DFT results

Task: estimate the rVV10 result for HfPtS4 in P-3m1 (ε_biax = +1% in the (0001) plane) (remark: without LO-TO splitting).
Answer: highest-frequency Γ mode without LO–TO splitting 318 cm⁻¹

Task: estimate the PET-MAD-S 1.6+D3(BJ) (machine-learned potential) result for Ba2AgSb in R3m.
Answer: formation energy per atom -0.73 eV per atom